First-principles data

Q: What does r2SCAN+rVV10 give for the (001) surface of Ag2HgGeTe2S2 in C2 (ending in half a plane of Hg over Te, from the bulk band edges)?
A: The EA is 4.8 eV.

Q: What does DFT (r2SCAN) give for the (103) facet of intermetallic CoPd$_{2}$Pt$_{2}$ in I4/mmm (a half layer of Co termination above Pt)?
A: The vacuum work function is 5.0 eV.

Q: What does r2SCAN with HSE06 band edges give for the $\mathrm{H_{i}}$ defect in Cd$_{2}$GeSiP$_{4}$ in I$\bar{4}$?
A: The (+1/-1) CTL above the VBM is 1.33 eV and the (+1/-1) CTL below the CBM is 0.76 eV.

Q: What does r2SCAN+rVV10 with HSE06 band edges give for the $\mathrm{Li_{Hg}}$ defect in InHgAsSe in R3m?
A: The (0/-1) CTL above the VBM is 0.02 eV and the (0/-1) CTL below the CBM is 0.18 eV.

Task: estimate the r2SCAN with HSE06 band edges result for the $\mathrm{O_{As}}$ defect in FeSi$_{4}$As$_{4}$ in P1 (site 1a at 0.76 0.66 0.57).
Answer: (+1/0) CTL above the VBM 1.30 eV, (+1/0) CTL below the CBM 0.45 eV, (0/-1) CTL above the VBM 1.34 eV and (0/-1) CTL below the CBM 0.40 eV

Q: What does r2SCAN+rVV10 give for NbRbOBr$_{2}$Cl$_{2}$ in C2?
A: The minimum Nb–O interatomic distance is 1.76 angstrom, the minimum Nb–Cl interatomic distance is 2.41 angstrom, the minimum Nb–Br interatomic distance is 2.54 angstrom and the minimum Rb–Cl interatomic distance is 3.32 angstrom.

In the lab, VOF3 (phase not stated) shows a density of 2.459 g/cm³ (293 K, pycnometry).
Q: What does r2SCAN+rVV10 give for VOF3 in P21/c?
A: The E_above_hull is 33 meV atom⁻¹, the E$_{coh}$ per atom is 4.95 eV per atom and the calculated density is 3.50 g/cm3.

Q: What does r2SCAN+rVV10 give for the barium gold arsenide BaAuAs in P6$_{3}$/mmc?
A: The E$_{form}$ is -1.1 eV per atom.

Q: What does r2SCAN+rVV10 with HSE06 band edges give for the $\mathrm{P_{S}}$ defect in titanium sulfide TiS$_{3}$ in P2$_{1}$/m (site 2e at 0.03 0.25 0.82)?
A: The number of unpaired electrons in the +3 charge state is 0.00, the number of unpaired electrons in the +1 charge state is 0.00, the number of unpaired electrons in the 0 charge state is 1 and the number of unpaired electrons in the -1 charge state is 0.00.

Experimentally, ZrSi2 (Cmcm) has a work function of 3.95 eV.
Task: estimate the DFT (r2SCAN) result for the (021) facet of C49 ZrSi$_{2}$ (Si termination above Si and Zr).
Answer: vacuum work function 4.8 eV

Q: What does r2SCAN+U give for the (0001) surface of InMoO4 in P-3m1 (ending in half a plane of In over O, from the bulk band edges)?
A: The EA is 3.8 eV.

Q: What does r2SCAN with HSE06 band edges give for the $\mathrm{Ge_{P}}$ defect in Mg$_{3}$Si$_{6}$P$_{8}$ in P4$_{3}$32 (site 8c at 0.35 0.35 0.35)?
A: The number of unpaired electrons in the +1 charge state is 0.00, the number of unpaired electrons in the 0 charge state is 1 and the number of unpaired electrons in the -1 charge state is 0.00.

Q: What does r2SCAN+U give for the (101) surface of Ni4Nb2O9 in Pbcn (ending in O (out of 5 O) over O, Ni, 4 O (out of 5 O), Nb, Ni, Ni2Nb, 6 O, Ni2Nb, Ni, Nb and 5 O)?
A: The out-of-plane displacement of outer oxygen atoms (positive away from the slab centre) is 0.07 angstrom.

Q: What does DFT (r2SCAN) give for a randomly mixed alloy of Hf$_{0.25}$Zr$_{0.75}$O$_{2}$ in Pbca?
A: The average Hf–O nearest-neighbor distance is 2.15 angstrom and the average Zr–O nearest-neighbor distance is 2.16 angstrom.

Q: What does hybrid DFT (HSE06) give for the (010) facet of ordered Hg$_{0.5}$Zn$_{0.5}$Se in Pna2$_{1}$ (Se termination above HgZn, from the bulk band edges)?
A: The ionization energy is 5.9 eV.

Q: What does DFT (r2SCAN) give for hexagonal perovskite NiBaO₃?
A: The E$_{form}$ is -2.0 eV per atom.